Simulation summary

Crystal; System; Functional; Remark; Gibbs free energy of association of the separated reactants into the reactant complex at 25 °C [kJ mol⁻¹]; Gibbs free energy change from the isolated reactants to the first transition state, where the gallium–oxygen bond forms and the gallium–arsenic bond breaks, at 25 °C [kJ mol⁻¹]; Gibbs energy of the intermediate relative to the separated reactants (with the bond broken and no new group other than water on the metal, 25 °C) [kJ/mol]; G(product complex) − G(separated reactants) at 25 °C [kJ mol⁻¹]
OH⁻-induced splitting of Ga(OH)2(H2O)-AsH2 (GaAs model cluster) at its Ga–As bond under aqueous conditions; no further explicit waters, etchant at 1 mol/L, hydrolysis; ωB97M-V/C-PCM//B3LYP-D4; "this method missed its lab check; includes the metal's uptake of water; the metal may hold too few waters; with so few waters the separated reactants lie too high, so the etchant seems too reactive"; -129.0; -39.8; -58.9; -116.1